Computed values

formula	system	method	remark	result
amorphous InGaZnO4 (a-InGaZnO4)	O atom (bonded to 1 In, 1 Ga and 1 Zn; 3.02 Å from the defect) at an O vacancy (charge 0; the missing O was bonded to 1 In and 3 Zn; nearest metals Zn at 1.7 Å, Zn at 1.9 Å, In at 2.0 Å, Zn at 2.5 Å and Ga at 3.5 Å)	r2SCAN	not checked against measurements; a learned potential made the glass; it may ionize in a larger cell; with the core hole its sign may differ	initial-state O 1s binding-energy shift (relative to its element's mean in the defect-free film) -0.67 eV; initial-state O 1s binding-energy shift (relative to the same atom without the defect) 0.02 eV
amorphous mixed oxide of indium, gallium and zinc in the atomic proportions 1:1:2	O atom (neighbours Zn at 1.84 Å (which has 4 O), Zn at 1.98 Å (4 O), Zn at 2.03 Å (4 O), In at 2.24 Å (5 O); 2.6 Å from the defect) at an O vacancy holding two H (charge 0; as two H on metals; the missing O was bonded to 2 In and 2 Zn; nearest metals Zn at 2.1 Å, Zn at 2.2 Å, In at 2.2 Å, In at 2.5 Å and Zn at 3.5 Å)	r2SCAN	not checked against measurements; a learned potential made the glass; with the core hole its sign may differ	initial-state O 1s binding-energy shift (relative to its element's mean in the defect-free film) -0.31 eV; initial-state O 1s binding-energy shift (relative to the same atom without the defect) -0.33 eV
amorphous mixed oxide of indium, gallium and zinc in the atomic proportions 3:1:1	O atom (bonded to 3 In and 1 Zn; to 2 In and 1 Zn without the defect; 4.00 Å from the defect) at an O vacancy holding one H (charge -1; as H on metal; the missing O was bonded to 3 In and 1 Ga; nearest metals Ga at 1.7 Å, In at 2.4 Å, In at 2.6 Å, In at 2.9 Å and In at 3.4 Å)	r2SCAN	not checked against measurements; a learned potential made the glass; it may ionize in a larger cell; metals trap two of the electrons, and in HSE06 such forms are almost never as stable as charge +1; includes a lasting rearrangement of the glass; without the cell's charged background, about 0.2 eV higher per unit of positive charge; with the core hole its sign may differ	initial-state O 1s binding-energy shift (relative to its element's mean in the defect-free film) 0.35 eV; initial-state O 1s binding-energy shift (relative to the same atom without the defect) 0.53 eV
amorphous mixed oxide of indium, gallium and zinc in the atomic proportions 2:1:2	O atom (bonded to 2 In and 2 Zn; 2.77 Å from the defect) at interstitial H (charge -1; as a hydroxyl; nearest metals Zn at 2.4 Å, Zn at 2.4 Å, Zn at 2.6 Å, In at 2.9 Å and In at 3.0 Å)	r2SCAN	not checked against measurements; a learned potential made the glass; it may ionize in a larger cell; metals trap two of the electrons, and in HSE06 such forms are almost never as stable as charge +1; includes a lasting rearrangement of the glass; without the cell's charged background, about 0.2 eV higher per unit of positive charge; with the core hole its sign may differ	initial-state O 1s binding-energy shift (relative to its element's mean in the defect-free film) -0.10 eV; initial-state O 1s binding-energy shift (relative to the same atom without the defect) -0.16 eV
amorphous In-Ga-Zn oxide (In:Ga:Zn = 3:1:2)	O atom (bonded to 1 In, 1 Ga and 1 Zn; 3.92 Å from the defect) at an O vacancy holding one H (charge +1; as H on metal; the missing O was bonded to 3 In and 1 Zn; nearest metals Zn at 2.0 Å, In at 2.2 Å, In at 2.5 Å, In at 2.5 Å and In at 3.6 Å)	r2SCAN	not checked against measurements; a learned potential made the glass; without the cell's charged background, about 0.2 eV higher per unit of positive charge; with the core hole its sign may differ	initial-state O 1s binding-energy shift (relative to its element's mean in the defect-free film) -0.15 eV; initial-state O 1s binding-energy shift (relative to the same atom without the defect) 0.02 eV
amorphous mixed oxide of indium, gallium and zinc in the atomic proportions 1:3:6	O atom (neighbours Ga at 1.84 Å (which has 4 O), Ga at 1.87 Å (5 O), Zn at 1.92 Å (4 O)), sample 4, generated by quenching, no defect introduced	r2SCAN	not checked against measurements; a learned potential made the glass	initial-state O 1s binding-energy shift (relative to its element's mean in the defect-free film) 0.10 eV